Simulation summary

Formula	Space group	Functional	Bulk modulus K [GPa]	measured
LiTaO3	Cmcm	SevenNet-l3i5 (machine-learned potential)	64	LiTaO3 (trigonal, R3c): bulk modulus 126.36 GPa (298 K, Hill average of measured adiabatic single-crystal elastic constants)
Au2Ag2TeSe	#38	SevenNet-0 (machine-learned potential)	28	-
ZrWTe8	P422	MACE-MPA-0 (machine-learned potential)	38	-
B2 AlIr	-	LDA	261	-